Compound; Space group; Functional; Result
Pt₂Sc₂Si₃; Cmcm; r2SCAN; "mean Bader basin volume (Sc) 11.1 Å³; mean Bader basin volume (Pt) 21.8 Å³; mean Bader basin volume (Si) 16.4 Å³"
Ca₂Fr₃I₇; I4/mmm; r²SCAN+rVV10; "mean Bader basin volume (Fr) 47.8 Å³; mean Bader basin volume (Ca) 14.1 Å³; mean Bader basin volume (I) 55.5 Å³"
Pr2Pd2Pb; P4/mbm; r2SCAN; "mean Bader basin volume (Pr) 21.0 Å³; mean Bader basin volume (Pd) 24.6 Å³; mean Bader basin volume (Pb) 32.2 Å³"
Pu₂Sr₃BaN₆; C2/m; r2SCAN; "mean Bader basin volume (Ba) 24.0 Å³; mean Bader basin volume (Sr) 18.2 Å³; mean Bader basin volume (Pu) 17.2 Å³; mean Bader basin volume (N) 16.7 Å³"
Cu₃Ca₆N₅; P4₂mc; r2SCAN; "mean Bader basin volume (Ca) 13.7 Å³; mean Bader basin volume (Cu) 18.4 Å³; mean Bader basin volume (N) 18.8 Å³"
InAu₄Mg₂Y; R3̄m; r2SCAN; "mean Bader basin volume (Y) 15.1 Å³; mean Bader basin volume (Mg) 6.2 Å³; mean Bader basin volume (Au) 28.6 Å³; mean Bader basin volume (In) 18.4 Å³"
C₄H₂O₄Pb; P2₁/c; r²SCAN+rVV10; "mean Bader basin volume (Pb) 21.6 Å³; mean Bader basin volume (H) 5.9 Å³; mean Bader basin volume (C) 8.4 Å³; mean Bader basin volume (O) 15.1 Å³"
SnMgSrBr₆; P4₂nm; r²SCAN+rVV10; "mean Bader basin volume (Sr) 19.5 Å³; mean Bader basin volume (Mg) 6.1 Å³; mean Bader basin volume (Sn) 23.8 Å³; mean Bader basin volume (Br) 41.4 Å³"
FeSiP₆; C2/m; r2SCAN; "mean Bader basin volume (Fe) 10.3 Å³; mean Bader basin volume (Si) 8.0 Å³; mean Bader basin volume (P) 17.4 Å³"
C₁₈H₁₁F; P2₁; r²SCAN+rVV10; "mean Bader basin volume (C) 11.3 Å³; mean Bader basin volume (H) 6.6 Å³; mean Bader basin volume (F) 16.9 Å³"
TcK₄O₅; I4; r2SCAN; "mean Bader basin volume (K) 19.9 Å³; mean Bader basin volume (Tc) 10.9 Å³; mean Bader basin volume (O) 16.9 Å³"
K₂ZnSbS₄H; P1̄; r2SCAN; "mean Bader basin volume (K) 21.9 Å³; mean Bader basin volume (Zn) 13.3 Å³; mean Bader basin volume (Sb) 25.7 Å³; mean Bader basin volume (H) 7.4 Å³; mean Bader basin volume (S) 33.2 Å³"